Calculated properties

formula; symmetry; method; result
Y₂Te₃; #12; DFT-HSE06; computed least direct gap 0.27 eV
LuNaF₄; #123; DFT-HSE06; computed least direct gap 9.09 eV
KCsSbCl₆; #2; HSEsol; "computed least direct gap 1.23 eV; density 3.04 g/cm³"
IrO₂H; #160; DFT-r2SCAN; computed least direct gap 2.22 eV
VLiO₂F₂; #109; DFT-HSE06; computed least direct gap 4.69 eV
ScBiSr₂O₆; #14; r2SCANh; "computed least direct gap 3.71 eV; computed band gap with spin-orbit coupling 3.66 eV; density 6.37 g/cm³; energy above competing phases -60 meV/atom"
PdKRbI₆; #82; HSEsol; "computed least direct gap 1.08 eV; density 4.93 g/cm³; energy above competing phases 24 meV/atom"
CaS2O6; P21/c; DFT-HSE06; computed least direct gap 7.50 eV
PdRb₂C₄; #164; r2SCAN+rVV10; computed least direct gap 1.68 eV
La₃SrRb₃Se₇; #160; DFT-HSE06; computed least direct gap 2.17 eV
MgCuN; #139; DFT-HSE06; "computed least direct gap 2.12 eV; density 4.31 g/cm³; energy above competing phases 67 meV/atom"
InSeCl; #156; DFT-HSE06; computed least direct gap 2.53 eV
AuCs₃Se; #129; DFT-HSE06; computed least direct gap 2.11 eV
NiHPO₄·4H₂O; #1; DFT-PBEsol; computed least direct gap 1.20 eV
Ag₅LiI₆; #156; DFT-HSE06; computed least direct gap 2.72 eV
Ca₄P₂Te; #166; DFT-HSE06; computed least direct gap 2.82 eV